Simulation summary

SrLa2O4 (space group Fd-3m) by r2SCAN meta-GGA -> calculated density 5.19 g/cm^3, energy relative to competing phases 72 meV/atom, cohesion energy 6.41 eV/atom
NaCdSbS3 (space group C2/c) by r2SCAN+rVV10 -> calculated density 4.30 g/cm^3, energy relative to competing phases 1 meV/atom, cohesion energy 3.22 eV/atom [experiment: NaCdSbS3 (monoclinic): density = 4.23 g/cm³ (X-ray density)]
Nd₂Ru₃Pd (space group R3̄m) by r2SCAN meta-GGA -> calculated density 10.33 g/cm^3, energy relative to competing phases 34 meV/atom, DOS at EF 0.49 per eV per atom
PtAu₃ (space group R3̄m) by r2SCAN meta-GGA -> calculated density 19.33 g/cm^3, energy relative to competing phases 10 meV/atom, cohesion energy 3.98 eV/atom, DOS at EF 0.37 per eV per atom
Al₂GeS (space group I4̄2d) by r2SCAN+rVV10 -> calculated density 3.03 g/cm^3, energy relative to competing phases 47 meV/atom, cohesion energy 4.16 eV/atom
CdIn2GeN4 (space group Pmn21) by r2SCAN+rVV10 -> calculated density 6.87 g/cm^3, energy relative to competing phases -3 meV/atom, cohesion energy 3.89 eV/atom
MgZr₆Sn (space group P6̄m2) by r2SCAN meta-GGA -> calculated density 6.39 g/cm^3, energy relative to competing phases 23 meV/atom, cohesion energy 5.08 eV/atom, DOS at EF 0.44 per eV per atom
TiV₂O₆ (space group Cm) by r2SCAN+U -> calculated density 4.15 g/cm^3, energy relative to competing phases 87 meV/atom
TeSe₂ (space group C2) by rev-vdW-DF2 -> calculated density 5.75 g/cm^3, energy relative to competing phases -9 meV/atom
LaSc₃Se₆ (space group P2₁/m) by r2SCAN meta-GGA -> calculated density 5.12 g/cm^3, energy relative to competing phases 36 meV/atom, cohesion energy 5.16 eV/atom
cubic BaFeO3 (space group Pm-3m) by r2SCAN+U -> calculated density 6.44 g/cm^3, energy relative to competing phases 47 meV/atom, DOS at EF 0.17 per eV per atom [experiment: BaFeO3 (perovskite type): density = 6.303 g/cm³ (X-ray cell volume)]
Ti₄C₃S (space group P6₃/mmc) by r2SCAN meta-GGA -> calculated density 4.77 g/cm^3, energy relative to competing phases 11 meV/atom, cohesion energy 6.76 eV/atom, DOS at EF 0.20 per eV per atom
Sc₇Si₂Te₂ (space group Imm2) by r2SCAN meta-GGA -> calculated density 4.26 g/cm^3, energy relative to competing phases 35 meV/atom, cohesion energy 4.69 eV/atom, DOS at EF 0.62 per eV per atom
CoNbO₄ (space group C2/m) by r2SCAN meta-GGA -> calculated density 5.10 g/cm^3, energy relative to competing phases 38 meV/atom, cohesion energy 5.95 eV/atom
CuIn2AsTe2 (space group Cc) by r2SCAN+rVV10 -> calculated density 5.88 g/cm^3, energy relative to competing phases 15 meV/atom, cohesion energy 3.24 eV/atom
Na₂SiS₃ (space group Cmc2₁) by r2SCAN meta-GGA -> calculated density 1.97 g/cm^3, energy relative to competing phases 32 meV/atom, cohesion energy 3.78 eV/atom
VW2B4 (space group Immm) by r2SCAN meta-GGA -> calculated density 11.79 g/cm^3, energy relative to competing phases 32 meV/atom, cohesion energy 7.01 eV/atom, DOS at EF 0.31 per eV per atom
NaLiS (space group P4/nmm) by r2SCAN meta-GGA -> calculated density 1.97 g/cm^3, energy relative to competing phases -10 meV/atom, cohesion energy 3.27 eV/atom
Sc4SeS5 (space group C2/m) by r2SCAN meta-GGA -> calculated density 3.14 g/cm^3, energy relative to competing phases 95 meV/atom, cohesion energy 5.41 eV/atom
LiSrSb (space group Pnma) by r2SCAN meta-GGA -> calculated density 4.35 g/cm^3, energy relative to competing phases -79 meV/atom, cohesion energy 3.11 eV/atom
Cu₂ZnSiTe₄ (space group I4̄) by r2SCAN meta-GGA -> calculated density 5.71 g/cm^3, cohesion energy 3.11 eV/atom [experiment: Cu2ZnSiTe4 (tetragonal): density = 5.795 g/cm³ (from X-ray cell)]
Y₄PtAg₃ (space group P4/mmm) by r2SCAN meta-GGA -> calculated density 7.85 g/cm^3, energy relative to competing phases 19 meV/atom, cohesion energy 4.42 eV/atom, DOS at EF 0.62 per eV per atom
Na₂TeO₃ (space group P2₁/c) by r2SCAN meta-GGA -> calculated density 4.26 g/cm^3, energy relative to competing phases -59 meV/atom, cohesion energy 3.78 eV/atom
Hf7N8 (space group P-1) by r2SCAN meta-GGA -> calculated density 12.39 g/cm^3, energy relative to competing phases -5 meV/atom, cohesion energy 7.43 eV/atom, DOS at EF 0.20 per eV per atom
Pd₃Se₄ (space group Fd3̄m) by r2SCAN meta-GGA -> calculated density 7.19 g/cm^3, energy relative to competing phases 36 meV/atom, cohesion energy 3.53 eV/atom, DOS at EF 0.46 per eV per atom
VIrBe4 (space group P63mc) by r2SCAN meta-GGA -> calculated density 8.06 g/cm^3, energy relative to competing phases -34 meV/atom, cohesion energy 5.01 eV/atom, DOS at EF 0.34 per eV per atom
Tl2SeS (space group Fmmm) by r2SCAN meta-GGA -> calculated density 7.67 g/cm^3, energy relative to competing phases 10 meV/atom, cohesion energy 2.76 eV/atom
Sr₂Al₂Si₃ (space group C2/m) by r2SCAN meta-GGA -> calculated density 3.03 g/cm^3, energy relative to competing phases 50 meV/atom, cohesion energy 3.91 eV/atom, DOS at EF 0.36 per eV per atom
In3Al5O12 (space group Ia-3d) by r2SCAN meta-GGA -> calculated density 5.38 g/cm^3, energy relative to competing phases 48 meV/atom, cohesion energy 5.68 eV/atom
Cu₂MnTe₃ (space group Imm2) by r2SCAN meta-GGA -> calculated density 5.86 g/cm^3, energy relative to competing phases 62 meV/atom, cohesion energy 3.17 eV/atom, DOS at EF 0.56 per eV per atom
Pd2NbAl (space group P4/mmm) by r2SCAN meta-GGA -> calculated density 9.15 g/cm^3, energy relative to competing phases 11 meV/atom, cohesion energy 5.17 eV/atom, DOS at EF 0.58 per eV per atom
La₂PtSi₂ (space group C2/m) by r2SCAN meta-GGA -> calculated density 7.40 g/cm^3, energy relative to competing phases 16 meV/atom, cohesion energy 5.64 eV/atom, DOS at EF 0.44 per eV per atom